Relaxed structures from a DFT study of the reaction SiHCl3* → SiHCl2* + Cl* on Si-terminated tetragonal WSi2(112) precovered with 14.5 F per nm²

They can include metastable forms and reference structures, such as a clean host or a free molecule. Learned potentials proposed many of the starting structures, and made any amorphous part.

A slab (F18Si60W24), relaxed in rev-vdW-DF2 with the first 48 atoms held:
102
Lattice="12.8777 0 0 -3.2607 9.6582 0 0 0 25" pbc="T T F"
Si 3.079 3.092 6
Si 9.518 3.092 6
Si -0.154 6.311 6
Si 6.285 6.311 6
Si 3.051 9.531 6
Si 9.49 9.531 6
Si 5.51 2.3 6.67
Si 11.949 2.3 6.67
Si 2.276 5.519 6.67
Si 8.715 5.519 6.67
Si -0.957 8.739 6.67
Si 5.482 8.739 6.67
W 1.479 1.485 7.322
W 7.918 1.485 7.322
W 4.685 4.705 7.322
W 11.124 4.705 7.322
W 1.451 7.924 7.322
W 7.89 7.924 7.322
Si 3.887 0.671 7.973
Si 10.326 0.671 7.973
Si 0.654 3.89 7.973
Si 7.093 3.89 7.973
Si 3.86 7.109 7.973
Si 10.299 7.109 7.973
Si 3.085 3.098 8.643
Si 9.524 3.098 8.643
Si -0.148 6.317 8.643
Si 6.29 6.317 8.643
Si 3.057 9.537 8.643
Si 9.496 9.537 8.643
W 5.493 2.283 9.294
W 11.932 2.283 9.294
W 2.26 5.503 9.294
W 8.699 5.503 9.294
W -0.973 8.722 9.294
W 5.465 8.722 9.294
Si 1.462 1.468 9.946
Si 7.901 1.468 9.946
Si 4.668 4.688 9.946
Si 11.107 4.688 9.946
Si 1.435 7.907 9.946
Si 7.874 7.907 9.946
Si 3.893 0.676 10.616
Si 10.332 0.676 10.616
Si 0.66 3.896 10.616
Si 7.099 3.896 10.616
Si 3.866 7.115 10.616
Si 10.304 7.115 10.616
W 3.06 3.074 11.22
W 9.508 3.083 11.245
W -0.156 6.293 11.231
W 6.279 6.296 11.247
W 3.038 9.52 11.276
W 9.478 9.534 11.25
Si 5.443 2.303 12.027
Si 11.896 2.306 11.956
Si 2.251 5.428 12.041
Si 8.689 5.488 12.042
Si -0.993 8.709 11.998
Si 5.466 8.682 12.017
Si 1.48 1.454 12.495
Si 4.682 4.684 12.486
Si 7.871 7.936 12.527
Si 7.91 1.487 12.6
Si 11.155 4.729 12.557
Si 1.464 7.885 12.653
W 10.314 7.116 13.128
W 3.893 0.677 13.205
W 10.356 0.751 13.177
W 3.893 7.077 13.185
W 0.653 3.856 13.259
W 7.141 3.954 13.272
Si -0.233 6.339 13.778
Si 3.014 9.601 13.813
Si 9.292 9.288 13.867
Si 9.086 2.625 14.418
Si 5.605 5.73 14.383
Si 2.307 2.355 14.523
Si 11.853 2.447 14.599
F 9.659 6.162 15.034
Si 4.723 8.54 15
Si 0.11 8.588 14.966
F 6.198 9.322 15.047
Si 4.868 1.873 15.114
F 6.207 2.881 15.067
F 10.406 3.643 15.105
Si 8.16 5.399 15.091
F 2.579 6.021 15.212
F 7.348 6.854 15.311
F 3.81 3.231 15.4
Si 1.318 4.962 15.489
F 1.853 1.667 15.906
F 8.615 2.076 15.865
F 5.3 5.397 15.935
F -1.181 8.563 15.927
F 1.298 8.299 16.023
F 12.021 2.007 16.136
F 0.171 5.799 16.285
F 5.021 1.341 16.601
F 8.202 4.835 16.575
F 4.465 8.338 16.552
F 1.88 4.15 16.745
